CF2Y2 in P-3m1; r2SCAN + SOC (remark: The undoped crystal's own electrons and holes change the coefficient by 10 μV/K or more up to 10¹⁸ per cm³ at 900 K, and the second set's often at heavier doping and lower temperature too. Those values hang on the gap, and on giving electrons and holes the same relaxation time. r2SCAN usually makes a gap too narrow. HSE06 gives these bands a gap of 1.94 eV); undoped Seebeck coefficient (900 K) -565 μV/K
MoS4Se4W3 in P-6m2; HSE06 + SOC; undoped Seebeck coefficient (a, 600 K) -248 μV/K; undoped Seebeck coefficient (a, 900 K) -201 μV/K
SrIrP in P213; r2SCAN + SOC (remark: The undoped crystal's own electrons and holes change the coefficient by 10 μV/K or more up to 10²¹ per cm³ at 300 K, up to 10²¹ at 600 K and up to 10²¹ at 900 K, and the second set's often at heavier doping and lower temperature too. Those values hang on the overlap, and on giving electrons and holes the same relaxation time. r2SCAN can close a real gap. HSE06 gives these bands no gap); undoped Seebeck coefficient (300 K) 3 μV/K; undoped Seebeck coefficient (600 K) 6 μV/K; undoped Seebeck coefficient (900 K) 9 μV/K
LaP5 in P2_1/m; r2SCAN + SOC (remark: The undoped crystal's own electrons and holes change the coefficient by 10 μV/K or more up to 10¹⁸ per cm³ at 300 K, up to 10¹⁹ at 600 K and up to 10²⁰ at 900 K, and the second set's often at heavier doping and lower temperature too. Those values, of which some even have their sign reversed, hang on the gap, and on giving electrons and holes the same relaxation time. r2SCAN usually makes a gap too narrow. HSE06 gives these bands a gap of 0.61 eV); undoped Seebeck coefficient (third, 300 K) -362 μV/K; undoped Seebeck coefficient (third, 600 K) -239 μV/K; undoped Seebeck coefficient (third, 900 K) -182 μV/K